First-principles data

compound & space group & case & functional & average volume per atom [A^3/atom] \\
\hline
Co-Cu-Al compound CoCuAl$_{3}$ & P3m1, No. 156 & - & PET-OMat-S (machine-learned potential) & 14.2 \\
Ni-Rh-Co compound Ni$_{2}$RhCo & Fm$\bar{3}$m, No. 225 & - & GGA-PBEsol & 11.5 \\
PbHgS2 & P3m1 & - & PET-OMat-S+D3(BJ) (machine-learned potential) & 28.9 \\
Cd2Sn2S3Te & Pmmm & at 3 GPa & GGA-PBE & 23.6 \\